Computed values

[PBEsol] Bi2Te3, 2D sheet, uniaxial Δa/a_0 = +2%, with a the shortest lattice vector: mean nearest-neighbour (NN) spacing = 3.078 Å, geometric thickness (center to center of the outermost atoms) = 7.446 Å, shortest center-to-vertex distance in the Te coordination polyhedron = 3.040 Å, distance from Te to its farthest first-shell neighbor = 3.236 Å, transverse in-plane strain ε_trans = -0.529 %
[PBE] SnGeSi4 (space group P3m1), +1.5% uniaxial strain along [1-100], other dimensions held: mean nearest-neighbour (NN) spacing = 2.432 Å, shortest center-to-vertex distance in the Sn coordination polyhedron = 2.544 Å, distance from Sn to its farthest first-shell neighbor = 2.631 Å